Computed values

r²SCAN predicts that an H atom (of a hydroxyl; nearest O at 0.982 and 1.74 Å; its O has Ga at 2.09 Å (which has 5 O), In at 2.32 Å (5 O), In at 2.49 Å (6 O)) at interstitial H (charge -1; as a hydroxyl; nearest metals Ga at 2.6 Å, Ga at 2.7 Å, Zn at 2.8 Å, In at 2.9 Å and In at 3.0 Å) in low-density a-InGaZnO4 model with ρ = 5.53 g·cm⁻³ (remark: such values missed their lab check, which had only other elements; a learned potential made the glass; metals trap two of the electrons, and in HSE06 such forms are almost never as stable as charge +1; includes a lasting rearrangement of the glass) has a quadrupolar coupling C_Q(²H) of 0.238 MHz and an asymmetry ηQ of the quadrupole coupling tensor of 0.02.